DFT results

With r2SCAN meta-GGA, we obtain for an O atom (bonded to 1 In, 1 Ga and 1 Zn; 2.64 Å from the defect) at an O vacancy holding one H (charge +1; as H on metal; the missing O was bonded to 1 In, 2 Ga and 1 Zn; nearest metals Ga at 1.9 Å, Zn at 2.1 Å, In at 2.3 Å, Ga at 2.5 Å and Ga at 2.9 Å) in InGaZnO$_4$ with an amorphous structure (remark: not checked against measurements; a learned potential made the glass; without the cell's charged background, about 0.2 eV higher per unit of positive charge; with the core hole its sign may differ) an O 1s binding energy shift without final-state effects, relative to the O average in the defect-free film of -0.17 eV and an O 1s binding energy shift in the initial-state approximation, relative to the same atom without the defect of 0.10 eV.